Calculated properties

At the r2SCAN ΔSCF on HSE06 geometries level, a Si atom (bonded to 1 H at 1.51 Å, 1 O at 1.64 Å and 2 Si at 2.34 Å; bonded to the added H; 1.3 Å into the Si from the interface) at a regular Si-Si bond with added 2 H (charge 0; 1.3 Å into the Si from the interface) in a stack of nitrided SiO2 layer on (001)-oriented Si (remark: atoms' shifts narrowly missed their lab check; one small model of the interface; the frozen core made Si's shifts 12% too large in test molecules) shows a Si 2p binding energy minus its mean over interior atoms of the silicon without the defect of 1.24 eV.
According to r2SCAN ΔSCF on HSE06 geometries, a Si atom (bonded to 1 H at 1.46 Å and 3 O at 1.61 to 1.64 Å; bonded to the added H; 5.1 Å into the amorphous SiO2 from the interface at the Si face (0001) of 4H-SiC) at interstitial H (charge -1; 5.3 Å into the amorphous SiO2 from the interface at the Si face (0001) of 4H-SiC) in a stack of SiO2 (nitrided) on SiC (4H polytype, polar planes) (remark: atoms' shifts narrowly missed their lab check; one small model of the interface; atoms move off their sites; the frozen core made Si's shifts 12% too large in test molecules) has a Si 2p core-level shift (CLS) referenced to the same atom in the defect-free cell of -1.61 eV.
According to HSE06 ΔSCF on r2SCAN geometries, a defect pair of a H interstitial and a substitutional Au impurity (H(i)–Au(Si)) in silicon (charge -2, atom: Si with 3 Si at 2.32 to 2.34 Å and 1 Au at 2.40 Å, 2.4 Å from the defect) (remark: such values missed their lab check; one k-point can split like atoms by about 0.3 eV; the frozen core may make Si's shifts 10 to 20% too large) has a ΔBE(Si 2p) vs. defect-free bulk of -1.15 eV.